When NaCuSe (P63/mmc) is calculated with HSE06, the calculated bandgap energy is 1.15 eV.

We ran HSEsol on LaRhAuGa2 (P4/nmm) and found that its calculated bandgap energy is 0.00 eV.

We ran HSE12s on GaAs5 (Cc) (at 2 GPa) and found that its calculated bandgap energy is 0.00 eV.

We ran r2SCAN+rVV10 on SnY4S7 (P-3m1) and found that its calculated bandgap energy is 1.73 eV.

When NiPbH6 (R-3m) (+2.4% biaxial strain in the (10-10) plane, other dimensions held) is calculated with r2SCAN, the calculated bandgap energy is 2.64 eV.

When CaBi2SnO6 (P-6m2) is calculated with Hartree-Fock, the calculated bandgap energy is 8.27 eV.

We ran HSE12s on Mg4PdRh (Cmmm) and found that its calculated bandgap energy is 0.00 eV.

We ran PBEsol on In3GaP3Sb (Cm) (+3% uniaxial strain along [010], other dimensions held) and found that its calculated bandgap energy is 0.00 eV.

When Na7Ag5Sb4O16 (P2) is calculated with DD-RSH-CAM, the calculated bandgap energy is 3.11 eV.

When BaLi2Ga (R-3m) (on the lattice of BaCu2Ga) is calculated with r2SCAN+D3(BJ), the calculated bandgap energy is 0.00 eV.

We ran r2SCAN on W6Si3C2N (P2) (-0.5% biaxial strain in the (001) plane) and found that its calculated bandgap energy is 0.00 eV.

We ran HSE06 on BaScRhO6 (P-31c) (-3% biaxial strain in the (0001) plane, other dimensions held) and found that its calculated bandgap energy is 0.00 eV.

When ZnN6 (C2) (at 6 GPa) is calculated with TPSSh, the calculated bandgap energy is 3.58 eV.

We ran LDA on CrNiCo4Al2 (R-3m) and found that its calculated bandgap energy is 0.00 eV.

When NiInSn (P4mm) (at 4 GPa) is calculated with r2SCAN, the calculated bandgap energy is 0.00 eV.

We ran PBEsol+SOC on Mn2Fe5Co3 (P2/m) (remark: doubtful) and found that its calculated bandgap energy is 0.00 eV.

When Br3F (Cmc21) is calculated with optPBE-vdW, the calculated bandgap energy is 1.27 eV.

We ran HSE06 on Mn4P3 (C2/m) (at 6 GPa) and found that its calculated bandgap energy is 0.00 eV.

We ran HSE06 on Nb2AlN (P63/mmc) (-2.4% biaxial strain in the (10-10) plane) and found that its calculated bandgap energy is 0.00 eV.

We ran HSE06 on SrLaZn2Si2 (P-3m1) (+0.75% biaxial strain in the (0001) plane) and found that its calculated bandgap energy is 0.00 eV.

We ran r2SCAN on ZrNb3AlN5 (Imm2) and found that its calculated bandgap energy is 0.00 eV.

We ran TASK on Hf4ZrSnN8 (Amm2) and found that its calculated bandgap energy is 0.80 eV.

We ran WC on Ru3PtNiAl5 (P4mm) (+3% shear strain between [001] and [100]) and found that its calculated bandgap energy is 0.00 eV.

When VSb3S8 (R-3m) is calculated with r2SCAN+D3(BJ), the calculated bandgap energy is 0.00 eV.